DFT results

β-Ga2O3 (space group C2/m), C on O's site next to Fe on Ga's site, charge +3, spin 2, on the Ga site with 6 O at a mean 2.00 Å and the O site with 3 Ga at a mean 1.87 Å, about Cs symmetry, nucleus: O with 1 C at 1.29 Å and 1 Ga at 1.96 Å, 2.71 Å from the atom with the most spin, mean of 2 alike
functional: r2SCAN on HSE06 geometries
remark: in a test radical the isotropic part was over 25% off the all-electron value
¹⁷O A_iso: -3.52 MHz
¹⁷O dipolar hyperfine coupling T (A∥ = a_iso + 2T): -1.44 MHz

alpha-Al₂O₃ (space group R3̄c, No. 167), C(Al)–C(O) complex, charge 0, spin 1/2, about C1 symmetry, nucleus: O with 1 C at 1.36 Å and 3 Al at 1.93 to 2.23 Å, 2.36 Å from the atom with the most spin
functional: DD-PBE0 on HSE06 geometries
¹⁷O A_iso: -16.4 MHz
¹⁷O dipolar hyperfine coupling T (A∥ = a_iso + 2T): -5.15 MHz
CQ(¹⁷O): -8.91 MHz
Voronoi spin population of the atom: 0.022 electrons

monoclinic HfO₂, F(O)–Mg(Hf) complex, charge 0, spin 1/2, on the O site with 3 Hf at a mean 2.08 Å, about C1 symmetry, nucleus: O with 3 Hf at 2.04 to 2.18 Å, 2.64 Å from the atom with the most spin
functional: HSE06
remark: this charge is never the stable one
¹⁷O A_iso: -13.9 MHz
¹⁷O dipolar hyperfine coupling T (A∥ = a_iso + 2T): -10.8 MHz
Voronoi spin population of the atom: 0.061 electrons
PAW-sphere s spin population of the atom: 0.002 electrons
atomic p spin population ρp (PAW sphere): 0.055 electrons

rutile O₂Sn (space group P4₂/mnm, No. 136), In(Sn), charge +1, spin 1, about C2v symmetry, nucleus: O with 2 Sn at 2.17 to 2.18 Å and 1 In at 2.31 Å, with the most spin, mean of 2 alike
functional: HSE06
¹⁷O A_iso: -25.8 MHz
¹⁷O dipolar hyperfine coupling T (A∥ = a_iso + 2T): -65.9 MHz
CQ(¹⁷O): -13.6 MHz
electric field gradient asymmetry parameter: 0.29
Voronoi spin population of the atom: 0.904 electrons
PAW-sphere s spin population of the atom: 0.013 electrons

α-quartz GeO2 (space group P3121), F on O's site next to a vacancy of O, charge 0, spin 1/2, about C1 symmetry, nucleus: O with 2 Ge at 1.74 to 1.78 Å, 4.13 Å from the atom with the most spin
functional: DD-PBE0 on HSE06 geometries
remark: this charge is never the stable one
¹⁷O A_iso: -59.8 MHz
¹⁷O dipolar hyperfine coupling T (A∥ = a_iso + 2T): -12.1 MHz
CQ(¹⁷O): -7.23 MHz
Voronoi spin population of the atom: 0.069 electrons

HfO₄Zr (space group Pc, No. 7), Sr(Hf)–Ti(Hf) complex, polar orthorhombic phase, Hf and Zr in alternate (001) planes, charge -1, spin 1/2, about C1 symmetry, nucleus: O with 1 O at 2.07 Å, 2 Zr at 2.15 to 2.40 Å and 2 Hf at 2.16 to 2.27 Å, 2.07 Å from the atom with the most spin
functional: r2SCAN on HSE06 geometries
remark: this charge is never the stable one; in a test radical the isotropic part was over 25% off the all-electron value
¹⁷O A_iso: -91.8 MHz
¹⁷O dipolar hyperfine coupling T (A∥ = a_iso + 2T): -59.7 MHz

tetragonal SrTiO3 (space group I4/mcm), Ru on Ti's site, charge -1, spin 1/2, about C4h symmetry, nucleus: O with 2 Ti at 1.94 to 1.98 Å and 2 Sr at 2.66 to 2.69 Å, 4.26 Å from the atom with the most spin, mean of 4 alike
functional: HSE06
remark: some of the distortion may be the host's own
¹⁷O A_iso: -0.54 MHz
¹⁷O dipolar hyperfine coupling T (A∥ = a_iso + 2T): -0.56 MHz
CQ(¹⁷O): -1.17 MHz
electric field gradient asymmetry parameter: 0.06
Voronoi spin population of the atom: 0.003 electrons
atomic p spin population ρp (PAW sphere): 0.002 electrons

monoclinic O₂Zr, Os(Zr), charge +3, spin 1/2, about C1 symmetry, nucleus: O with 1 Os at 1.96 Å and 2 Zr at 2.16 to 2.17 Å, 1.96 Å from the atom with the most spin
functional: HSE06
¹⁷O A_iso: -1.36 MHz
¹⁷O dipolar hyperfine coupling T (A∥ = a_iso + 2T): -5.74 MHz
CQ(¹⁷O): -7.00 MHz
electric field gradient asymmetry parameter: 0.24
Voronoi spin population of the atom: 0.019 electrons
atomic p spin population ρp (PAW sphere): 0.009 electrons

cubic MgO (space group Fm3̄m, No. 225), Li(Mg)–Ti(Mg) complex, charge 0, spin 1/2, about Cs symmetry, nucleus: O with 1 Ti at 2.07 Å and 5 Mg at 2.12 to 2.20 Å, 2.07 Å from the atom with the most spin
functional: PBEsol on HSE06 geometries
¹⁷O A_iso: 1.29 MHz
¹⁷O dipolar hyperfine coupling T (A∥ = a_iso + 2T): -0.32 MHz
CQ(¹⁷O): -0.36 MHz
Voronoi spin population of the atom: -0.004 electrons

tetragonal O₄SiZr (space group I4₁/amd, No. 141), V(Si), charge 0, spin 1, about C1 symmetry, nucleus: O with 1 O at 1.20 Å, part of the defect and with the most spin
functional: PBEsol on HSE06 geometries
remark: a lower, rearranged state exists; the state is in doubt
¹⁷O A_iso: -18.1 MHz
¹⁷O dipolar hyperfine coupling T (A∥ = a_iso + 2T): 44.7 MHz
CQ(¹⁷O): -8.97 MHz
Voronoi spin population of the atom: 0.977 electrons

bixbyite O₃Y₂, Ge(Y), charge 0, spin 1/2, on the Y site with 6 O at a mean 2.28 Å, about C3 symmetry, nucleus: O with 1 Ge at 1.89 Å and 3 Y at 2.35 to 2.46 Å, 1.89 Å from the atom with the most spin, mean of 3 alike
functional: HSE06
remark: this charge is never the stable one
¹⁷O A_iso: -52.0 MHz
¹⁷O dipolar hyperfine coupling T (A∥ = a_iso + 2T): -13.7 MHz
CQ(¹⁷O): -4.97 MHz
electric field gradient asymmetry parameter: 0.20
Voronoi spin population of the atom: 0.086 electrons
PAW-sphere s spin population of the atom: 0.006 electrons

α-quartz O₂Si, Re(Si), charge +1, spin 1, about C2 symmetry, nucleus: O with 1 Si at 1.66 Å and 1 Re at 1.83 Å, 1.83 Å from the atom with the most spin, mean of 2 alike
functional: r2SCAN on HSE06 geometries
remark: in a test radical the isotropic part was over 25% off the all-electron value
¹⁷O A_iso: -12.6 MHz
¹⁷O dipolar hyperfine coupling T (A∥ = a_iso + 2T): 7.21 MHz